With DFT (r2SCAN), we obtain for a P vacancy near the interface of pseudomorphic In0.5Ga0.5P on GaAs(001) (0.7 Å into the In0.5Ga0.5P from interface 1, at a site bonded to 3 Ga + 1 In) (remark: one site in one model; the same calculation in HSE06 missed its lab check) an E(+1/0) − E$_V$, with E$_V$ of GaAs of 0.36 eV.
Calculations on an O vacancy with added F near the interface of Al2O3 on Ga-terminated GaAs(001) (0.1 Å into the amorphous Al2O3 from interface 1, the upper cation-terminated (001) face of GaAs against Al2O3) with DFT (r2SCAN) (remark: one site in one model; a metastable level in HSE06; the same calculation in HSE06 missed its lab check) yield an E(0/-1) − E$_V$, with E$_V$ of GaAs of 0.26 eV.
Calculations on As substituting for Ga near the interface of HfO$_2$ on GaAs(110) (1.1 Å deep in GaAs, measured from interface 2 (lower (110) face of GaAs against HfO$_2$), 3 As + 1 O neighbours) with TASK (remark: one site in one model; one charge is only metastable; the same calculation in HSE06 missed its lab check) yield an E(+2/0) − E$_V$, with E$_V$ of GaAs of -0.15 eV and an E(+1/0) − E$_V$, with E$_V$ of GaAs of -0.37 eV.